Calculated properties

MACE-MPA-0 (machine-learned potential) predicts that InCrO3 (space group R3c) (biaxially strained by +2% in the (10-10) plane) has an E_strain of 7.483 meV atom⁻¹ and an average of the two in-plane principal stresses (tension taken as positive) of 5.131 GPa.